Simulation summary

ScInGa<sub>2</sub>Al<sub>3</sub>N<sub>7</sub> [Cm, #8] by MACE-MPA-0 (machine-learned potential) -> shear modulus (Hill average) 76.91 GPa, Young's modulus (Hill average) 198.7 GPa, highest zone-centre vibration of the computed cell 745.0 cm⁻¹, energy of mixing from ScGa3Al3N7 and ScIn3Al3N7 in the Cm structure 0.577 meV/atom, Poisson's ratio (Hill average) 0.292, longitudinal speed of sound in a polycrystal 7.475 km/s
GdYCuO<sub>4</sub> [Cmcm, #63] by MACE-MPA-0 (machine-learned potential) -> shear modulus (Hill average) 60.02 GPa, Young's modulus (Hill average) 158.9 GPa, highest zone-centre vibration of the computed cell 562.7 cm⁻¹, Poisson's ratio (Hill average) 0.324, longitudinal speed of sound in a polycrystal 5.789 km/s, transverse speed of sound in a polycrystal 2.953 km/s
CaAg<sub>2</sub>SnGe [Cmcm, #63] by PET-OMat-S (machine-learned potential) -> shear modulus (Hill average) 16.01 GPa, Young's modulus (Hill average) 43.81 GPa, highest zone-centre vibration of the computed cell 214.3 cm⁻¹, energy of mixing from CaAg2Ge2 and CaAg2Sn2 in the I4/mmm structure 12.14 meV/atom, Poisson's ratio (Hill average) 0.368, longitudinal speed of sound in a polycrystal 3.463 km/s
FePt2Mn [Cmmm] by MACE-MPA-0 (machine-learned potential) -> shear modulus (Hill average) 78.57 GPa, Young's modulus (Hill average) 208.5 GPa, elastic constant C11 291.7 GPa, elastic constant C12 135.5 GPa, elastic constant C13 178.1 GPa, elastic constant C33 237.5 GPa
Y<sub>4</sub>HfZr<sub>2</sub>O<sub>12</sub> [P-1, #2] by SevenNet-l3i5+D3(BJ) (machine-learned potential) -> shear modulus (Hill average) 74.76 GPa, Young's modulus (Hill average) 194.3 GPa, highest zone-centre vibration of the computed cell 711.0 cm⁻¹, energy of mixing from Y4Zr3O12 and Y4Hf3O12 in the P-1 structure -4.030 meV/atom, Poisson's ratio (Hill average) 0.300, longitudinal speed of sound in a polycrystal 6.623 km/s
Y<sub>3</sub>GeTe<sub>2</sub> [Immm, #71] by PET-OMat-S (machine-learned potential) -> shear modulus (Hill average) 32.43 GPa, Young's modulus (Hill average) 82.27 GPa, Poisson's ratio (Hill average) 0.269, longitudinal speed of sound in a polycrystal 4.196 km/s, transverse speed of sound in a polycrystal 2.360 km/s, elastic Debye temperature 256.7 K
Ir<sub>2</sub>Te<sub>3</sub> [Pbcn, #60] by PET-OMAD-S+D3(BJ) (machine-learned potential) -> shear modulus (Hill average) 61.90 GPa, Young's modulus (Hill average) 162.8 GPa, highest zone-centre vibration of the computed cell 238.7 cm⁻¹, Poisson's ratio (Hill average) 0.315, longitudinal speed of sound in a polycrystal 4.412 km/s, transverse speed of sound in a polycrystal 2.293 km/s
Hg5SeTe4 [I-4] by PET-OMAD-S (machine-learned potential) -> shear modulus (Hill average) 11.66 GPa, Young's modulus (Hill average) 31.97 GPa, elastic constant C11 53.67 GPa, elastic constant C12 33.45 GPa, elastic constant C13 37.22 GPa, elastic constant C33 49.21 GPa
BaPtGaPbGe [Aem2, #39] by PET-OMAD-S (machine-learned potential) -> shear modulus (Hill average) 28.39 GPa, Young's modulus (Hill average) 74.48 GPa, highest zone-centre vibration of the computed cell 210.6 cm⁻¹, Poisson's ratio (Hill average) 0.312, longitudinal speed of sound in a polycrystal 3.302 km/s, transverse speed of sound in a polycrystal 1.726 km/s
Ti3GaC [Cmcm] by SevenNet-l3i5 (machine-learned potential) -> shear modulus (Hill average) 53.86 GPa, Young's modulus (Hill average) 139.7 GPa, Poisson's ratio (Hill average) 0.296, longitudinal speed of sound in a polycrystal 5.966 km/s, transverse speed of sound in a polycrystal 3.209 km/s, elastic Debye temperature 439.4 K
In6P4SbAs [C222] by GGA-PBEsol -> shear modulus (Hill average) 27.83 GPa, Young's modulus (Hill average) 72.18 GPa, highest zone-centre vibration of the computed cell 315.7 cm⁻¹, energy of mixing from In3P2As and In3P2Sb in the I-4m2 structure 2.379 meV/atom, Poisson's ratio (Hill average) 0.297, Vickers hardness (empirical estimate) 4.203 GPa
CoCu<sub>7</sub> [P2<sub>1</sub>/m, #11] by r²SCAN (remark: doubtful) -> shear modulus (Hill average) 55.61 GPa, Young's modulus (Hill average) 149.9 GPa, Poisson's ratio (Hill average) 0.348, longitudinal speed of sound in a polycrystal 5.104 km/s, transverse speed of sound in a polycrystal 2.466 km/s, elastic Debye temperature 366.3 K
BaBe2ZnB2O6F2 [P-3] by GGA-PBEsol -> shear modulus (Hill average) 62.80 GPa, Young's modulus (Hill average) 157.1 GPa, elastic constant C11 308.6 GPa, elastic constant C12 101.4 GPa
Sc<sub>6</sub>Ge<sub>2</sub>N [Fm-3m, #225] by PET-MAD-S 1.6 (machine-learned potential) -> shear modulus (Hill average) 34.92 GPa, Young's modulus (Hill average) 92.73 GPa, elastic constant C11 117.6 GPa, elastic constant C12 75.88 GPa, elastic constant C44 49.30 GPa, highest zone-centre vibration of the computed cell 507.1 cm⁻¹
Pd<sub>3</sub>Pt<sub>2</sub>Ag<sub>3</sub> [Amm2, #38] by EAM (force field) -> shear modulus (Hill average) 48.31 GPa, Young's modulus (Hill average) 131.9 GPa, highest zone-centre vibration of the computed cell 207.6 cm⁻¹, energy of mixing from Pt5Ag3 and Pd5Ag3 in the Amm2 structure 31.14 meV/atom, Poisson's ratio (Hill average) 0.365, longitudinal speed of sound in a polycrystal 4.027 km/s
Ce2InGe2 [P4/mbm] by MACE-MPA-0 (machine-learned potential) -> shear modulus (Hill average) 29.50 GPa, Young's modulus (Hill average) 76.07 GPa, elastic constant C11 71.07 GPa, elastic constant C12 44.86 GPa, elastic constant C13 52.15 GPa, elastic constant C33 124.9 GPa
Ca<sub>3</sub>Pd<sub>2</sub>In<sub>3</sub>Ge [P-62m, #189] by GGA-PBEsol -> shear modulus (Hill average) 30.91 GPa, Young's modulus (Hill average) 79.45 GPa, elastic constant C11 107.1 GPa, elastic constant C12 47.32 GPa, elastic constant C13 42.45 GPa, elastic constant C33 82.44 GPa
Sc4Pd2CuIn [R-3m] by MACE-MPA-0 (machine-learned potential) -> shear modulus (Hill average) 31.28 GPa, Young's modulus (Hill average) 82.65 GPa, elastic constant C11 127.1 GPa, elastic constant C12 59.88 GPa, elastic constant C13 46.06 GPa, elastic constant C33 135.6 GPa
Ta<sub>3</sub>WMo [C2/m, #12] by EAM (force field) -> shear modulus (Hill average) 90.06 GPa, Young's modulus (Hill average) 237.8 GPa, Poisson's ratio (Hill average) 0.320, longitudinal speed of sound in a polycrystal 4.608 km/s, transverse speed of sound in a polycrystal 2.369 km/s, elastic Debye temperature 307.0 K
ScSeCl [Pmmn, #59] by rVV10 -> shear modulus (Hill average) 17.10 GPa, Young's modulus (Hill average) 43.62 GPa, Poisson's ratio (Hill average) 0.276
Cs2TiClBr5 [I4mm] by GGA-PBEsol -> shear modulus (Hill average) 6.12 GPa, Young's modulus (Hill average) 15.55 GPa, elastic constant C11 20.18 GPa, elastic constant C12 5.01 GPa, elastic constant C13 8.43 GPa
Nb3GaC [Cmcm] by PET-OMat-S (machine-learned potential) -> shear modulus (Hill average) 90.31 GPa, Young's modulus (Hill average) 232.2 GPa, Poisson's ratio (Hill average) 0.286, longitudinal speed of sound in a polycrystal 6.170 km/s, transverse speed of sound in a polycrystal 3.380 km/s, elastic Debye temperature 453.5 K
ordered Cs<sub>0.5</sub>K<sub>0.25</sub>Rb<sub>0.25</sub>CaBi [I4mm, #107] by HSE -> shear modulus (Hill average) 8.51 GPa, Young's modulus (Hill average) 21.82 GPa, energy of mixing from CsRbCa2Bi2 and CsKCa2Bi2 in the P4mm structure 0.124 meV/atom, Poisson's ratio (Hill average) 0.282, longitudinal speed of sound in a polycrystal 2.539 km/s, transverse speed of sound in a polycrystal 1.399 km/s
ordered PdNiSn<sub>0.5</sub>Ge<sub>0.5</sub> [P-1, #2] by MACE-MPA-0 (machine-learned potential) -> shear modulus (Hill average) 23.74 GPa, Young's modulus (Hill average) 67.25 GPa, highest zone-centre vibration of the computed cell 265.9 cm⁻¹, energy of mixing from PdNiSn and PdNiGe in the P21/m structure 35.47 meV/atom, Poisson's ratio (Hill average) 0.417, longitudinal speed of sound in a polycrystal 4.179 km/s
Fe<sub>3</sub>Co<sub>2</sub>Si<sub>3</sub> [Cmmm, #65] by PET-OMat-S (machine-learned potential) -> shear modulus (Hill average) 73.29 GPa, Young's modulus (Hill average) 196.7 GPa, highest zone-centre vibration of the computed cell 389.9 cm⁻¹, Poisson's ratio (Hill average) 0.342, longitudinal speed of sound in a polycrystal 6.548 km/s, transverse speed of sound in a polycrystal 3.211 km/s
Sc<sub>4</sub>GeO<sub>8</sub> [C2/m, #12] by SevenNet-l3i5+D3(BJ) (machine-learned potential) -> shear modulus (Hill average) 50.86 GPa, Young's modulus (Hill average) 134.2 GPa, Poisson's ratio (Hill average) 0.320, longitudinal speed of sound in a polycrystal 6.899 km/s, transverse speed of sound in a polycrystal 3.551 km/s, elastic Debye temperature 516.5 K
ordered Sn<sub>0.375</sub>Si<sub>0.625</sub> [P3m1, #156] by GFN1-xTB (tight binding) -> shear modulus (Hill average) 17.65 GPa, Young's modulus (Hill average) 48.04 GPa, elastic constant C11 77.89 GPa, elastic constant C12 32.50 GPa, elastic constant C13 48.94 GPa, elastic constant C33 127.5 GPa
AlTe [Fm-3m] by PET-OMat-S (machine-learned potential) -> shear modulus (Hill average) 28.63 GPa, Young's modulus (Hill average) 72.69 GPa, elastic constant C11 93.73 GPa, elastic constant C12 31.90 GPa, elastic constant C44 27.21 GPa, Poisson's ratio (Hill average) 0.269
Ti3Cu2 [I4/mmm] by PET-MAD-S 1.6 (machine-learned potential) -> shear modulus (Hill average) 49.82 GPa, Young's modulus (Hill average) 131.0 GPa, elastic constant C11 145.5 GPa, elastic constant C12 110.0 GPa, elastic constant C13 96.95 GPa, elastic constant C33 160.7 GPa
Ag<sub>4</sub>SiSe<sub>4</sub> [Cm, #8] by GGA-PBEsol -> shear modulus (Hill average) 13.92 GPa, Young's modulus (Hill average) 38.40 GPa, Poisson's ratio (Hill average) 0.379, longitudinal speed of sound in a polycrystal 3.285 km/s, transverse speed of sound in a polycrystal 1.450 km/s
Pt4ZnAl3 [I4/mmm] by PET-MAD-S 1.6 (machine-learned potential) -> shear modulus (Hill average) 59.72 GPa, Young's modulus (Hill average) 160.5 GPa, elastic constant C11 252.7 GPa, elastic constant C12 103.6 GPa, elastic constant C13 151.0 GPa, elastic constant C33 222.5 GPa
Nb<sub>2</sub>WGe<sub>2</sub> [P4/mbm, #127] by MACE-MPA-0 (machine-learned potential) -> shear modulus (Hill average) 91.55 GPa, Young's modulus (Hill average) 239.0 GPa, elastic constant C11 317.4 GPa, elastic constant C12 157.1 GPa, elastic constant C13 158.8 GPa, elastic constant C33 264.1 GPa